the gas-phase ion-pair formation e⁻ + MoH(CO)4 → MoH(CO)3⁻ + CO⁺ + e⁻; PBE0-D3(BJ)//ωB97X-D3(BJ) (remark: not checked against measurements); thermodynamic threshold energy at 0 K: 12.69 eV
W(110) (clean surface), reaction HfCl4 → HfCl3* + Cl* at a full inhibitor layer of butyl(dimethylamino)dimethylsilane (bound by SiMe2(nBu)(NMe2) → SiC8H20N* + ½ H2; 2.0 per nm²), less one molecule per cell,, 1.48 nm² cell; optB88-vdW//r2SCAN+rVV10 (remark: not checked against measurements); energy of the adsorbed products relative to the separated reactants: -2.26 eV
Mg_Ti in TiSi2(111) (C54 phase, Si-terminated, site depth 1.8 Å), axes a < b < c; RPBE on rescaled rev-vdW-DF2 geometries (remark: the same calculation in rev-vdW-DF2 missed its lab check on pure metals; the clean surface is partly reconstructed); Mg_Ti defect formation energy with chemical potentials from solid Mg and solid Ti: 1.88 eV; energy of segregation from the corresponding site 4.7 Å deep to this site (negative if favorable): -0.85 eV
free-standing (011) slab of polar orthorhombic (Pca21) HfO2 with 6 cation layers, polar axis c, with 1 × (F⁻ added on the positive face and O replaced by F on the negative face) per 37 Å² cell; one-shot HSE06 on r2SCAN+rVV10 orbitals and geometries (remark: this method missed its lab check; the k-mesh can miss a band edge); bulk-referenced ionization potential of the positively polarized surface: 9.44 eV; bulk-based ionization potential (IP) of the negative polar face: 7.48 eV
hydroxylated m-ZrO2(-111) with 4.5 bridging OH/nm², bis(cyclopentadienyl)dimethylhafnium adsorbed, 1.33 nm² cell; transition-state theory on rev-vdW-DF2//r2SCAN+rVV10 (remark: not checked against measurements; includes a rearrangement of the surface); Arrhenius activation energy for molecular desorption (250 °C): 0.78 eV; base-10 logarithm of the rate constant for desorption of the intact molecule in s⁻¹ at 150 °C: 8.7; base-10 logarithm of the rate constant for desorption of the intact molecule in s⁻¹ at 250 °C: 10.5; base-10 logarithm of the rate constant for desorption of the intact molecule in s⁻¹ at 350 °C: 11.7; base-10 logarithm of the rate constant for desorption of the intact molecule in s⁻¹ at 450 °C: 12.6
free-standing (100) slab of polar orthorhombic (Pca21) Hf0.5Zr0.5O2 with 6 cation layers, polar axis c, Hf and Zr in alternate planes, 1×2 cell, bare, doped with 1 Si for Hf per 51 Å² cell, dopants in the outermost cation layer at the face with the lower vacuum level before doping; r2SCAN on r2SCAN+rVV10 geometries (remark: not checked against measurements; the doped film is only metastable); silicon doping energy ΔE for film + SiO2 (α-cristobalite) → doped film + HfO2 (monoclinic): -0.064 eV per Si; ΔE_vac(doped) − ΔE_vac(undoped), both taken as the originally higher-E_vac face minus the originally lower one: 0.05 eV
tetragonal GeO2, Al–H defect pair (Al_Ge–H_i), charge 0; r2SCAN meta-GGA (remark: such values missed their lab check); initial-state O 1s BE shift vs. pristine bulk (one atom, 3.4 Å from defect center): 0.09 eV; initial-state Ge 2p BE shift vs. pristine bulk (one atom, 3.6 Å from defect center): -0.20 eV; initial-state O 1s BE shift vs. pristine bulk (one atom, 4.6 Å from defect center): 0.25 eV
sinoite (Si2N2O), Al–H defect pair (Al_Si–H_i), charge -1, spin 1/2, about C1 symmetry, nucleus: O with 2 Si at 1.62 Å, 2.39 Å from the atom with the most spin; HSE06 hybrid DFT (remark: this charge is never the stable one); ¹⁷O A-tensor eigenvalue of smallest magnitude: -16.0 MHz; principal component of A(¹⁷O) with the second-largest magnitude: -16.1 MHz; ¹⁷O A-tensor eigenvalue of largest magnitude: -30.3 MHz; core-polarization contribution to the ¹⁷O isotropic hyperfine coupling constant: 3.31 MHz
BH2OH/Mo(321); detailed balance with unit sticking on RPBE//rev-vdW-DF2 (remark: the same calculation in rev-vdW-DF2 missed its lab check on binding energies); log10 of the desorption rate constant in s⁻¹ at 200 °C: 3.9; log10 of the desorption rate constant in s⁻¹ at 300 °C: 6.3; log10 of the desorption rate constant in s⁻¹ at 400 °C: 7.9
otherwise clean Si(001)-2×1, reaction Si2H5* → SiH2* + SiH3* (decomposition of an adsorbed fragment; the group's SiH3 moves to a surface Si atom that is three or more bonds from its site, and its Si atom bonds to a surface Si atom that is bonded to its site) at neighbouring atoms of two dimers in one row (Si-Si2H5 and Si-H), 2.36 nm² cell; RPBE//r2SCAN+rVV10 (remark: r2SCAN+rVV10 missed its lab check on barriers; a bare dimer is flat rather than buckled in some state; a spin crossing wasn't calculated; an unconfirmed saddle); forward reaction barrier, E_a,fwd: 1.11 eV; energy barrier of the reverse step: 1.69 eV
gaseous CF3CH2CH3, name: 1,1,1-trifluoropropane; ωB97X-D3(BJ); R_C–H: 1.091 Å; smallest carbon-carbon bond distance: 1.510 Å; longest C–C bond distance: 1.525 Å; R_C–F: 1.349 Å
Ce-substituted Pca2₁ ZrO2, 6.25% of cation sites, (001) film at +2% biaxial strain, one quasi-random Zr30Ce2O64 cell, single domain, axis 1 the long one and 3 along the polarization as counted from fluorite; r2SCAN+rVV10; clamped-ion contribution to the piezoelectric constant e33: 0.61 C/m²; internal-strain contribution to the piezoelectric constant e33: -2.99 C/m²; clamped-ion C33: 399 GPa
gas-phase dissociative ionization e⁻ + Htfac → CH3C(O)CHC(CF2)OH⁺ + F + 2 e⁻, parent molecule: trifluoroacetylacetone (enol); ωB97M-V//ωB97X-D3(BJ); thermodynamic threshold energy at 0 K: 12.89 eV
polar orthorhombic (Pca21) ZrO2 with In on 3.12% of the cation sites and Ta on 3.12% of the cation sites, stress-free, one quasi-random Zr30InTaO64 cell, uniform polarization reversal with oxygen crossing the cation planes, through Pbcm; r2SCAN meta-GGA (remark: not checked against measurements); ΔE_sw (switching barrier): 142.9 meV per formula unit; ΔE between final and initial polarization states, E_final − E_initial, with dopants kept on their original sites: -0.2 meV per formula unit; P_s = ΔP/2 along the c axis: 68.3 μC/cm²
GaAs (space group F-43m), under a constant hydrostatic tension of 2 GPa, in tension along [100], other stresses relaxed, stress and strain counted from the hydrostatic state; DFT (PBEsol); true stress at 1% tensile strain: 0.78 GPa; true stress at 2.5% tensile strain: 1.96 GPa; true stress at 5% tensile strain: 3.99 GPa; true stress at 7.5% tensile strain: 6.04 GPa; true stress at 10% tensile strain: 8.04 GPa; true stress at 12.5% tensile strain: 9.92 GPa
β-Si3N4(0001) with 6.0 NH2 and 6.0 NH per nm², F atom (in F5W; bonded to W; F-W 1.90 Å; one of 4 alike) of the adsorbed product of the step N-H* + WF6 → N-WF5* + HF, coverage 0.67 per nm²; r2SCAN ΔSCF on r2SCAN+rVV10 geometries (remark: not checked against measurements; the product may have lower forms); F 1s core-level shift (CLS) from the line of F bound to W in gas-phase WF6: -5.00 eV; initial-state term of ΔE_B(F 1s) relative to F attached to W in WF6 gas: -3.79 eV; F 1s final-state shift (screening part only) vs. W-bonded F in WF6(g): -1.21 eV